Simulation summary

Formula & Space group & Method & Magnetocrystalline anisotropy constant [MJ/m³] & Anisotropy energy E_ani [meV per magnetic atom] \\
\hline
orthorhombic Ti6Co5Pt & Immm & r²SCAN with spin–orbit coupling & 0.11 & 0.023 \\
tetragonal CrMn2Co & P4/mmm & r²SCAN with spin–orbit coupling & -0.96 & -0.075 \\